DFT results

With HSE06 on r2SCAN geometries, we obtain for an In atom (neighbours O at 2.04, 2.25 and 2.36 Å; H at 1.92 Å; nearest metal In at 3.30 Å; 1.8 Å from the defect) with the most spin in its sphere at an O vacancy holding one H (charge 0; as H on metal; the missing O was bonded to 2 In and 1 Zn; nearest metals In at 1.8 Å, In at 2.0 Å, In at 2.6 Å, Ga at 3.2 Å and Ga at 3.3 Å) in a-InGaZnO₄ obtained at a quenching rate of 270 K ps⁻¹ (remark: a learned potential made the glass; this form is never the stable one in HSE06) an integrated s spin density within the atom's PAW sphere of 0.155 electrons, a l = 1 projected spin population in the atom's PAW augmentation sphere of 0.092 electrons and a d-projected spin population within the atomic PAW sphere of 0.004 electrons.